## Ba2CuWO6 [C2/m]
DFT-r2SCAN results
electron mass (along b): 6.5 m_e

## PtTi3S8 [R-3m]
r²SCAN+rVV10 results
electron mass (in the ab plane): 0.37 m_e
electron mass (along c): 2.3 m_e

## trigonal ScMgNaBr6 [P-31c]
r²SCAN+rVV10 results
electron mass (in the ab plane): 7.7 m_e

## rhombohedral CaSrSe2 [R-3m]
r²SCAN+rVV10 results
electron mass (in the ab plane): 0.40 m_e
electron mass (along c): 0.39 m_e

## orthorhombic La4O4SeS2 [Amm2]
DFT-r2SCAN results
electron mass (along a): 0.18 m_e
electron mass (along b): 2.0 m_e
electron mass (along c): 2.8 m_e

## monoclinic NbCoAcO6 [C2]
r²SCAN+U results
electron mass (at 4° from the normal to the bc plane): 16 m_e
electron mass (along b): 19 m_e

## monoclinic In3Na2RbBr6 [C2/m]
r²SCAN+rVV10 results
electron mass (along b): 0.66 m_e
electron mass (at 4° from c): 0.71 m_e
electron mass (at 4° from the normal to the bc plane): 1.2 m_e

## tetragonal AcNaS2 [I4_1/amd]
r²SCAN+rVV10 results
electron mass (in the ab plane): 0.88 m_e
electron mass (along c): 0.52 m_e

## trigonal VTiBa2S6 [P-3m1]
DFT-r2SCAN results
electron mass (in the ab plane): 2.0 m_e
electron mass (along c): 6.6 m_e

## tetragonal Zn2Ba2SbAsF2 [P4mm]
DFT-r2SCAN results
electron mass (in the ab plane): 0.13 m_e
electron mass (along c): 5.2 m_e

## tetragonal MnSmSbO [P4/nmm]
DFT-r2SCAN results
electron mass (in the ab plane): 2.3 m_e
electron mass (along c): 2.9 m_e

## rhombohedral FeCe7Br12 [R-3]
r²SCAN+rVV10 results
electron mass (in the ab plane): 14 m_e
electron mass (along c): 3.3 m_e

## monoclinic Mo2TmSbO9 [C2/c]
DFT-r2SCAN results
electron mass (at 17° from c): 1.9 m_e
electron mass (along b): 3.1 m_e
electron mass (at 17° from the normal to the bc plane): 3.7 m_e

## rhombohedral LaBa2SbO6 [R-3]
DFT-r2SCAN results
electron mass (in the ab plane): 0.72 m_e
electron mass (along c): 0.75 m_e

## tetragonal TiLaRbO4 [P4/nmm]
DFT-r2SCAN results
electron mass (in the ab plane): 0.60 m_e

## tetragonal CrRb4Se4 [P4_2/nmc]
r²SCAN+rVV10 results
electron mass (in the ab plane): 2.2 m_e
electron mass (along c): 11 m_e

## trigonal Ta2AcCs3O8 [P-3m1]
DFT-r2SCAN results
electron mass (in the ab plane): 0.44 m_e
electron mass (along c): 0.51 m_e

## triclinic Mn4MgCuO8 [P1]
r²SCAN+U results
electron mass (at 24° from [111]): 0.67 m_e
electron mass (at 15° from [1−1−1]): 0.83 m_e
electron mass (at 5° from b): 1.4 m_e

## monoclinic RhICl2 [C2/m]
r²SCAN+rVV10 results
electron mass (at 3° from the normal to the ab plane): 1.3 m_e
electron mass (at 3° from a): 1.8 m_e
electron mass (along b): 2.8 m_e

## tetragonal Si2H2S3 [P-42_1c]
r²SCAN+rVV10 results
electron mass (in the ab plane): 0.91 m_e
electron mass (along c): 1.1 m_e

## tetragonal C4H6CuN3 [I-42d]
r²SCAN+rVV10 results
electron mass (in the ab plane): 4.8 m_e
electron mass (along c): 1.6 m_e

## Ti7Sn3O20 [Cmmm]
DFT-r2SCAN results
electron mass (along c): 0.73 m_e
electron mass (along a): 1.2 m_e
electron mass (along b): 3.1 m_e

## triclinic VSrF6 [P-1]
r²SCAN+U results
electron mass (at 39° from c): 6.5 m_e
electron mass (at 40° from the normal to the bc plane): 8.2 m_e
electron mass (at 11° from b): 12 m_e

## rhombohedral BaNa2Rb2Sb2 [R-3m]
r²SCAN+rVV10 results
electron mass (in the ab plane): 0.20 m_e
electron mass (along c): 0.16 m_e

## monoclinic PaTmSe4 [C2/m]
r²SCAN+rVV10 results
electron mass (along b): 3.1 m_e
electron mass (at 3° from c): 11 m_e

## tetragonal Mg2BaF6 [P4/mmm]
DFT-r2SCAN results
electron mass (in the ab plane): 0.61 m_e
electron mass (along c): 0.58 m_e

## rhombohedral CrCaLi3N3 [R-3]
DFT-r2SCAN results
electron mass (in the ab plane): 2.9 m_e

## monoclinic CrAl2InSe6 [C2/c]
DFT-r2SCAN results
electron mass (at 5° from the normal to the ab plane): 4.6 m_e
electron mass (at 5° from a): 8.0 m_e
electron mass (along b): 11 m_e

## tetragonal YBaS2F [P4/mmm]
r²SCAN+rVV10 results
electron mass (in the ab plane): 0.29 m_e
electron mass (along c): 1.7 m_e

## monoclinic TlRb2As [P2_1/m]
r²SCAN+rVV10 results
electron mass (at 14° from a): 0.35 m_e
electron mass (along b): 0.47 m_e
electron mass (at 14° from the normal to the ab plane): 0.87 m_e

## Cs6Au2HCl3 [C2/m]
r²SCAN+rVV10 results
electron mass (normal to the ab plane): 0.50 m_e
electron mass (along a): 0.52 m_e
electron mass (along b): 0.52 m_e

## Ca6Br5Cl7 [Amm2]
r²SCAN+rVV10 results
electron mass (along a): 0.62 m_e
electron mass (along c): 0.75 m_e
electron mass (along b): 1.5 m_e